* Bi3SbTe6 [Pm], two-dimensional crystal, 2-layer-thick film: HSE06@PBE ionization energy 5.01 eV
* Sc3Ga2AlN6 [Cm], carbon-for-nitrogen substitution (site 4 of 6), 1/18 substitution: GGA-PBE M_tot per cell 1 μB, maximum local spin moment 0.302 μB
* ordered GeSb2Se0.5Te3.5 [Cm], two-dimensional crystal, 1-layer: rev-vdW-DF2 mean nearest-neighbour distance 2.935 Å, z_max − z_min of the atomic positions 11.21 Å, cell length a 4.210 Å, cell length b 7.289 Å
* InGa3AlP2As3 [Cm]: r²SCAN average electron effective mass 0.09 m_e
* NbMoS4 [P-6m2]: LDA (remark: doubtful) density of states within about 0.4 eV of the Fermi energy 0.362 states/eV per atom
* Ru2CoSn [Fm-3m]: r²SCAN (remark: doubtful: it includes the strain energy of another functional's geometry) ΔEf 0.10 eV/atom
* Mg2CdZn3O6 [P3m1]: GGA-PBEsol cell length a 3.051 Å, length of lattice vector c 15.03 Å
* SnGeN2 [Ima2], (010) surface, 11.5 Å film: r²SCAN ionization energy 4.59 eV
* In3PAs2 [Imm2]: r²SCAN direction-averaged hole mass mh (harmonic mean) 0.103 m_e
* BaSrZnTeO6 [F-43m]: GGA-PBEsol mean atomic volume 12.9 Å3/atom
* ordered Mg0.2Cd0.6Hg0.2Te [Imm2], (100) face, 4.7 Å slab: GGA-PBE surface energy σ 0.17 J m⁻²
* InBP2 [R3m], silicon-for-phosphorus substitution (3-fold site), ε_biaxial = -1%, strain plane (0001) in the ordered-cell basis, doping level 1/14: PBE+D3 density of states within about 0.4 eV of the Fermi energy 0.122 states/eV per atom
* FeBiI [Pmn2_1], (100) face, 3.7 Å slab: GGA-PBEsol density of states within about 0.2 eV of the Fermi energy 0.980 states/eV per atom, spin polarisation of the electronic states near the Fermi level -64.62 %, maximum local spin moment 2.187 μB
* YAlO3 [Imma]: r²SCAN cell length a 5.202 Å, cell length b 7.412 Å, length of lattice vector c 5.243 Å, density 5.385 g/cm3, mean nearest-neighbour distance 1.956 Å, average nearest-neighbor distance around Y (CN = 5) 2.319 Å; vs measured: YAlO3 (perovskite, Pnma): density 5.37 g/cm³ (single crystal)
* ordered In0.5Ga0.5Se [Cm]: PBE+D3(BJ) average electron effective mass 0.09 m_e
* ordered Hf0.25Zr0.75S0.25Se1.75 [P3m1]: PBE+D3(BJ) cell length a 3.722 Å, length of lattice vector c 24.04 Å
* ZrTiCSe [R3m]: GGA-PBEsol cell length a 3.353 Å, length of lattice vector c 18.14 Å
* ZnSiN2 [R3m]: GGA-PBEsol (remark: without LO-TO splitting) highest phonon wavenumber at q = 0 (without LO–TO splitting) 1000 cm-1
* BaSc2B2O7 [R32]: GGA-PBE average electron effective mass 0.63 m_e
* face-centered cubic Hf, (110) face, 18.7 Å slab: GGA-PBE (remark: doubtful: it includes the strain energy of another functional's geometry) surface energy σ 1.89 J m⁻²
* cubic BaSnO3 [Pm-3m], rubidium-for-barium substitution, 1/7 substitution: SevenNet-0 (machine-learned potential) energy of substitution 4.13 eV
* HfSn4S10 [C2/m], sheet, 1 layer: r2SCAN+rVV10 (remark: doubtful: the k-mesh, or the interpolation on it, may be too coarse) average electron effective mass 0.75 m_e
* W2MoS3Se3, phosphorus-for-selenium substitution (site 3 of 3) in a sheet, 11.1% P substitution: LDA (remark: doubtful: the moment doesn't fit the electron count, so bands are partly filled on this k-mesh) M_tot per cell 0.584 μB, maximum local spin moment 0.077 μB
* PtPd2 [P-3m1], Co substituting for Pd (next to 12 Pd), 1 in 16: PET-OMat-S (machine-learned potential) energy of substitution 0.11 eV